Calculated properties

[scalar-relativistic LDA] isolated P⁰–Hf⁰ atom pair, state: lowest found, energy reference: free atoms (remark: not checked against measurements; lacks spin-orbit coupling, which matters here): interaction energy (0.9 Å apart) = 186.7 eV, interaction energy (1 Å apart) = 116.7 eV, interaction energy (1.1 Å apart) = 73.03 eV, interaction energy (1.2 Å apart) = 45.92 eV, interaction energy (1.3 Å apart) = 28.81 eV, interaction energy (1.4 Å apart) = 17.21 eV
[scalar-relativistic CCSD(T)] isolated Ba⁰–Au⁰ atom pair, state: lowest found, energy reference: free atoms (remark: not checked against measurements): interaction energy (0.45 Å apart) = 6451.6 eV, interaction energy (0.5 Å apart) = 4676.6 eV, interaction energy (0.6 Å apart) = 2609.1 eV, interaction energy (0.7 Å apart) = 1508.6 eV, interaction energy (0.8 Å apart) = 915.1 eV, interaction energy (0.9 Å apart) = 570.8 eV
[scalar-relativistic LDA] isolated He⁰–Pd⁰ atom pair, state: lowest found, energy reference: free atoms (remark: not checked against measurements): interaction energy (0.7 Å apart) = 64.07 eV, interaction energy (0.8 Å apart) = 37.76 eV, interaction energy (0.9 Å apart) = 22.31 eV, interaction energy (1 Å apart) = 12.98 eV, interaction energy (1.1 Å apart) = 7.323 eV, interaction energy (1.2 Å apart) = 3.931 eV
[scalar-relativistic LDA] an isolated pair of neutral Ni and In atoms, lowest electronic state found, relative to the separate atoms (remark: not checked against measurements): interaction energy (0.3 Å apart) = 8578.2 eV, interaction energy (0.35 Å apart) = 5767.6 eV, interaction energy (0.4 Å apart) = 4012.6 eV, interaction energy (0.45 Å apart) = 2893.2 eV, interaction energy (0.5 Å apart) = 2083.1 eV, interaction energy (0.6 Å apart) = 1094.5 eV
[scalar-relativistic MP2] an isolated pair of neutral Ni and W atoms, lowest electronic state found, relative to the separate atoms (remark: not checked against measurements; lacks spin-orbit coupling, which matters here; less sure, as one determinant describes the pair poorly; far from CCSD(T), as second order isn't enough): interaction energy (1.6 Å apart) = 2.702 eV
[scalar-relativistic ωB97M-V] isolated H⁰–Ba⁰ atom pair, state: lowest found, energy reference: free atoms (remark: not checked against measurements): interaction energy (0.6 Å apart) = 92.66 eV, interaction energy (0.7 Å apart) = 58.43 eV, interaction energy (0.8 Å apart) = 37.31 eV, interaction energy (0.9 Å apart) = 24.10 eV, interaction energy (1 Å apart) = 15.70 eV, interaction energy (1.1 Å apart) = 10.23 eV
[scalar-relativistic PBE0] isolated As⁰–Ba⁰ atom pair, state: lowest found, energy reference: free atoms (remark: not checked against measurements): interaction energy (0.7 Å apart) = 885.3 eV, interaction energy (0.8 Å apart) = 535.8 eV, interaction energy (0.9 Å apart) = 334.7 eV, interaction energy (1 Å apart) = 218.4 eV, interaction energy (1.1 Å apart) = 147.0 eV, interaction energy (1.2 Å apart) = 100.2 eV
[scalar-relativistic PBE0] an isolated pair of neutral Kr and Nb atoms, lowest electronic state found, relative to the separate atoms (remark: not checked against measurements): interaction energy (1.3 Å apart) = 59.64 eV, interaction energy (1.4 Å apart) = 40.54 eV, interaction energy (1.5 Å apart) = 27.70 eV, interaction energy (1.6 Å apart) = 19.00 eV, interaction energy (1.8 Å apart) = 8.640 eV, interaction energy (2 Å apart) = 3.700 eV
[scalar-relativistic MP2] an isolated pair of neutral Sr and Hf atoms, lowest electronic state found, relative to the separate atoms (remark: not checked against measurements): interaction energy (0.45 Å apart) = 4483.3 eV, interaction energy (0.5 Å apart) = 3205.2 eV, interaction energy (0.6 Å apart) = 1671.3 eV, interaction energy (0.7 Å apart) = 941.5 eV, interaction energy (0.8 Å apart) = 565.1 eV, interaction energy (0.9 Å apart) = 350.5 eV
[scalar-relativistic r2SCAN] an isolated pair of neutral I and Pt atoms, lowest electronic state found, relative to the separate atoms (remark: not checked against measurements): interaction energy (0.9 Å apart) = 529.3 eV, interaction energy (1 Å apart) = 335.1 eV, interaction energy (1.1 Å apart) = 213.1 eV
[scalar-relativistic MP2] an isolated pair of neutral Lu and Os atoms, lowest electronic state found, relative to the separate atoms (remark: not checked against measurements; lacks spin-orbit coupling, which matters here; less sure, as one determinant describes the pair poorly; far from CCSD(T), as second order isn't enough): interaction energy (1.8 Å apart) = -1.206 eV
[scalar-relativistic ωB97M-V] an isolated pair of neutral Ar and V atoms, lowest electronic state found, relative to the separate atoms (remark: not checked against measurements): interaction energy (0.2 Å apart) = 7988.8 eV, interaction energy (0.25 Å apart) = 5097.8 eV, interaction energy (0.3 Å apart) = 3350.1 eV, interaction energy (0.35 Å apart) = 2291.6 eV, interaction energy (0.4 Å apart) = 1617.3 eV, interaction energy (0.45 Å apart) = 1170.3 eV
[scalar-relativistic PBE0] isolated O⁰–Mg⁰ atom pair, state: lowest found, energy reference: free atoms (remark: not checked against measurements): interaction energy (0.7 Å apart) = 88.14 eV, interaction energy (0.8 Å apart) = 57.21 eV, interaction energy (0.9 Å apart) = 38.44 eV, interaction energy (1 Å apart) = 24.65 eV, interaction energy (1.1 Å apart) = 14.19 eV, interaction energy (1.2 Å apart) = 7.253 eV
[scalar-relativistic LDA] isolated Cu⁰–La⁰ atom pair, state: lowest found, energy reference: free atoms (remark: not checked against measurements): interaction energy (1.3 Å apart) = 35.05 eV, interaction energy (1.4 Å apart) = 21.31 eV, interaction energy (1.5 Å apart) = 12.47 eV, interaction energy (1.6 Å apart) = 6.795 eV, interaction energy (1.8 Å apart) = 0.884 eV, interaction energy (2 Å apart) = -1.468 eV
[scalar-relativistic LDA] an isolated pair of neutral W and Tl atoms, lowest electronic state found, relative to the separate atoms (remark: not checked against measurements): interaction energy (1 Å apart) = 334.6 eV, interaction energy (1.1 Å apart) = 212.1 eV
[scalar-relativistic LDA] isolated Al⁰–In⁰ atom pair, state: lowest found, energy reference: free atoms (remark: not checked against measurements): interaction energy (0.2 Å apart) = 11291.4 eV, interaction energy (0.25 Å apart) = 6941.6 eV, interaction energy (0.3 Å apart) = 4599.7 eV, interaction energy (0.35 Å apart) = 3204.2 eV, interaction energy (0.4 Å apart) = 2266.1 eV, interaction energy (0.45 Å apart) = 1625.9 eV
[scalar-relativistic r2SCAN] isolated B⁰–Cr⁰ atom pair, state: lowest found, energy reference: free atoms (remark: not checked against measurements): interaction energy (0.1 Å apart) = 8767.4 eV, interaction energy (0.125 Å apart) = 6148.9 eV, interaction energy (0.15 Å apart) = 4524.7 eV, interaction energy (0.2 Å apart) = 2649.6 eV, interaction energy (0.25 Å apart) = 1650.8 eV, interaction energy (0.3 Å apart) = 1081.8 eV
[scalar-relativistic Hartree-Fock] an isolated pair of neutral Hf and Re atoms, lowest electronic state found, relative to the separate atoms (remark: not checked against measurements): interaction energy (1 Å apart) = 264.5 eV
[scalar-relativistic CCSD(T)] isolated neutral Ni–Ni diatomic system, state: lowest found, energy reference: free atoms (remark: not checked against measurements): interaction energy (1.2 Å apart) = 26.63 eV, interaction energy (1.3 Å apart) = 15.28 eV, interaction energy (1.4 Å apart) = 8.548 eV, interaction energy (1.5 Å apart) = 4.314 eV, interaction energy (2 Å apart) = -1.345 eV
[scalar-relativistic Hartree-Fock] isolated Mo⁰–Tc⁰ atom pair, state: lowest found, energy reference: free atoms (remark: not checked against measurements): interaction energy (1.3 Å apart) = 41.06 eV, interaction energy (1.4 Å apart) = 25.20 eV, interaction energy (1.5 Å apart) = 15.88 eV, interaction energy (1.6 Å apart) = 10.41 eV, interaction energy (1.8 Å apart) = 5.448 eV, interaction energy (2 Å apart) = 3.336 eV
[scalar-relativistic ωB97M-V] isolated Al⁰–Bi⁰ atom pair, state: lowest found, energy reference: free atoms (remark: not checked against measurements): interaction energy (0.6 Å apart) = 916.9 eV, interaction energy (0.7 Å apart) = 556.9 eV, interaction energy (0.8 Å apart) = 346.0 eV, interaction energy (0.9 Å apart) = 215.9 eV
[scalar-relativistic Hartree-Fock] an isolated pair of neutral Li and Mg atoms, lowest electronic state found, relative to the separate atoms (remark: not checked against measurements): interaction energy (0.6 Å apart) = 87.08 eV, interaction energy (0.7 Å apart) = 53.59 eV, interaction energy (0.8 Å apart) = 34.31 eV, interaction energy (0.9 Å apart) = 23.05 eV, interaction energy (1 Å apart) = 16.30 eV, interaction energy (1.1 Å apart) = 12.10 eV
[scalar-relativistic LDA] an isolated pair of neutral Al atoms, lowest electronic state found, relative to the separate atoms (remark: not checked against measurements): interaction energy (0.1 Å apart) = 12473.7 eV, interaction energy (0.125 Å apart) = 8754.9 eV, interaction energy (0.15 Å apart) = 6459.3 eV, interaction energy (0.2 Å apart) = 3817.6 eV, interaction energy (0.25 Å apart) = 2404.6 eV, interaction energy (0.3 Å apart) = 1595.0 eV
[scalar-relativistic r2SCAN] an isolated pair of neutral Be atoms, lowest electronic state found, relative to the separate atoms (remark: not checked against measurements): interaction energy (0.05 Å apart) = 3514.9 eV, interaction energy (0.07 Å apart) = 2279.6 eV, interaction energy (0.1 Å apart) = 1401.8 eV, interaction energy (0.125 Å apart) = 1018.2 eV, interaction energy (0.15 Å apart) = 775.6 eV, interaction energy (0.2 Å apart) = 489.7 eV